Simulation summary

Compound  Space group  Case  Method  Remark  Result
Ga8CrTa7F48  P1  -  r2SCAN meta-GGA  -  formation enthalpy -3.00 eV/atom
CaHoCd4  P6/mmm  -  r2SCAN, harmonic  -  r2SCAN frequency of the lowest optical mode at Γ (negative values denote imaginary frequencies) 61 1/cm; frequency of the top phonon branch at Γ at the r2SCAN level, ignoring LO-TO splitting 172 1/cm; minimum r2SCAN phonon frequency at cell-doubling zone-boundary points (negative if imaginary) 29 1/cm; r²SCAN minimum phonon frequency (negative if imaginary, otherwise set to 0) 0 1/cm; maximum phonon energy ħω_max (r²SCAN) 175 1/cm; phonon DOS centroid (r2SCAN) 100 1/cm
Sn5Se4  P21/c  -  QSGW with the vertex  -  Eg (QSGW with vertex corrections) 0.42 eV; Eg^dir (QSGW + vertex) 0.78 eV
TlAg2GaSe4  I-4  -  r2SCAN meta-GGA  -  modulus of rigidity 14 GPa; Young modulus 39 GPa
ScIrAs  Pnma  -  r2SCAN meta-GGA  -  mass density 10.51 g/cm3; E_coh 5.73 eV/atom; density of states at the Fermi energy 0.52 per eV per atom
Sc2InSe  P63/mmc  -  r2SCAN+rVV10  -  elongation of the equilibrium crystal shape 1.73; degree of flatness of the equilibrium particle shape 1; relative area of the most exposed facet family in the Wulff construction 53 %; mean specific surface energy of the Wulff polyhedron 1.04 J/m²; formation energy at a particle size of 5 nm -0.957 eV/atom; ECS sphericity 0.90
Ti2Ta3Mo4  P-3m1  -  r2SCAN meta-GGA  -  elongation of the equilibrium crystal shape 1.02; degree of flatness of the equilibrium particle shape 1; mean specific surface energy of the Wulff polyhedron 2.66 J/m²; formation energy at a particle size of 5 nm 0.224 eV/atom; ECS sphericity 0.96
Ag2GeO3  P212121  -  HSE06 hybrid DFT  the crystal is unstable  O2 release energy 0.45 eV per molecule
tetragonal TiBe12  -  -  r2SCAN meta-GGA  -  formation enthalpy -0.16 eV/atom
BaSrZrSnO6  P4/nmm  -  r2SCAN+rVV10  -  atomic volume 14.1 Å³ per atom
HfTi2Tc  Immm  -  r2SCAN meta-GGA  -  ΔE_F* (r2SCAN) -3.178 eV
K2CuTaO4  P4/mmm  -  HSE06 hybrid DFT  -  calculated energy band gap 3.16 eV
Sc6B  P-31m  -  r2SCAN meta-GGA  -  largest local moment 0.20 μ_B; magnetic polarization J 0.00 T; magnitude of the spin polarisation P at the Fermi energy 0.00 %; energy gain of the FM state over the most stable alternative spin configuration -14 meV per magnetic atom
BaSi2-type SrGe2  -  -  r2SCAN+rVV10  -  calculated minimum direct energy gap 0.80 eV
Sc3CdC2  P63/mmc  -  r2SCAN meta-GGA  -  atomic volume 17.2 Å³ per atom
Sr2TaO4  I4/mmm  -  r2SCAN meta-GGA  -  atomic volume 14.6 Å³ per atom
HfNb2C2  Immm  (103) surface plane  r2SCAN+rVV10  -  E_surf 2.46 J/m²
TlVO3  Pbcm  (010) surface plane  r2SCAN+rVV10  -  E_surf 0.52 J/m²
Y2Ir3Al5  Ibam  -  r2SCAN meta-GGA  -  magnetization M 0.00 Bohr magnetons per atom
ZnInAsTe  Pmn21  -  r2SCAN+rVV10  -  Eb (hydrogenic donor) 5.2 meV; effective donor Bohr radius aD 108.4 angstrom; static dielectric constant for point-charge screening 12.7
Hf5Ge4  Pnma  interstitial Kr atom (Kr_i)  r2SCAN meta-GGA  -  binding energy of a single interstitial Kr atom -8.71 eV; ΔV on adding one Kr atom 27.8 Å³; Δμ_tot of the cell upon incorporation of a single Kr atom 0.00 μ_B
Fe2Co5  C2/m  dilute Rh impurity  r2SCAN meta-GGA  -  solution energy of Rh 0.08 eV; heat of solution of rhodium at its solubility limit 0.15 eV; lattice volume change per dissolved rhodium atom 3.5 Å³
Cu2MgSn3S8  R-3m  -  r2SCAN+rVV10  -  modulus of rigidity 38 GPa; Young modulus 98 GPa
Zr2V2FeCo  Amm2  -  r2SCAN meta-GGA  -  formation enthalpy -0.11 eV/atom